{"formula": "cubic C", "sg": "Fd-3m", "case": "-1.6% (001) biaxial strain", "xc": "DFT (PBEsol)", "elastic strain energy [meV/atom]": 11.10, "average in-plane normal stress (+ tensile, − compressive) [GPa]": -19.91}
{"formula": "wurtzite AlN", "sg": "P6_3mc", "case": "+2.4% axial strain in the [1-100] direction", "xc": "MEAM (force field)", "elastic strain energy [meV/atom]": 3.247, "σ (uniaxial, tension positive) [GPa]": 3.948}
{"formula": "zincblende ZnS", "sg": "F-43m", "case": "+1% axial strain in the [111] direction", "xc": "Stillinger-Weber (force field)", "elastic strain energy [meV/atom]": 0.390, "σ (uniaxial, tension positive) [GPa]": 0.511}
{"formula": "B2AsSb", "sg": "P-4m2", "case": "+1% biaxial strain in the (100) plane", "xc": "rev-vdW-DF2", "elastic strain energy [meV/atom]": 2.782, "average in-plane normal stress (+ tensile, − compressive) [GPa]": 2.776}
{"formula": "half-Heusler LiAlSi", "case": "+1% (110) biaxial strain", "xc": "DFT (PBEsol)", "elastic strain energy [meV/atom]": 1.564, "average in-plane normal stress (+ tensile, − compressive) [GPa]": 1.476}
{"formula": "tetragonal InAl2PAs2", "sg": "I-4m2", "case": "+1.5% (001) biaxial strain", "xc": "PET-OMat-S (machine-learned potential)", "elastic strain energy [meV/atom]": 3.122, "average in-plane normal stress (+ tensile, − compressive) [GPa]": 1.339}
{"formula": "tetragonal InBN2", "sg": "P-4m2", "case": "biaxially strained by +1% in the (001) plane, cell otherwise fixed", "xc": "DFT (PBE)", "elastic strain energy [meV/atom]": 2.750, "average in-plane normal stress (+ tensile, − compressive) [GPa]": 4.171}
{"formula": "Na", "sg": "Im-3m", "case": "+2.25% shear strain between [110] and [001]", "xc": "MACE-MPA-0 (machine-learned potential)", "elastic strain energy [meV/atom]": 0.350, "τ [GPa]": 0.136}
{"formula": "AlBP2", "sg": "R3m", "case": "-1% biaxial strain in the (11-20) plane", "xc": "MACE-MPA-0 (machine-learned potential)", "elastic strain energy [meV/atom]": 1.719, "average in-plane normal stress (+ tensile, − compressive) [GPa]": -1.702}
{"formula": "B1 CaS", "case": "+1.6% (001) biaxial strain", "xc": "MACE-MPA-0 (machine-learned potential)", "elastic strain energy [meV/atom]": 4.820, "average in-plane normal stress (+ tensile, − compressive) [GPa]": 1.981}
{"formula": "trigonal SnSi3", "sg": "P3m1", "case": "+2% (0001) biaxial strain", "xc": "r2SCAN meta-GGA", "elastic strain energy [meV/atom]": 10.53, "average in-plane normal stress (+ tensile, − compressive) [GPa]": 3.458}
{"formula": "rutile GeO2", "sg": "P42/mnm", "case": "+3% biaxial strain in the (100) plane", "xc": "rigid-ion Morse (force field)", "elastic strain energy [meV/atom]": 26.49, "average in-plane normal stress (+ tensile, − compressive) [GPa]": 14.48}
{"formula": "cooperite (PtS)", "case": "-3% (001) biaxial strain", "xc": "AM05", "elastic strain energy [meV/atom]": 16.29, "average in-plane normal stress (+ tensile, − compressive) [GPa]": -4.731}
{"formula": "hexagonal InN", "case": "+1.2% (0001) biaxial strain", "xc": "GFN1-xTB (tight binding)", "elastic strain energy [meV/atom]": 2.063, "average in-plane normal stress (+ tensile, − compressive) [GPa]": 1.551}
{"formula": "tetragonal B2NAs", "sg": "P-4m2", "case": "-2% (001) biaxial strain", "xc": "optB86b-vdW", "elastic strain energy [meV/atom]": 10.89, "average in-plane normal stress (+ tensile, − compressive) [GPa]": -9.255}
{"formula": "tetragonal Li2CN2", "sg": "I4/mmm", "case": "-1.5% (001) biaxial strain", "xc": "PET-MAD-S 1.6 (machine-learned potential)", "elastic strain energy [meV/atom]": 1.122, "average in-plane normal stress (+ tensile, − compressive) [GPa]": -1.054}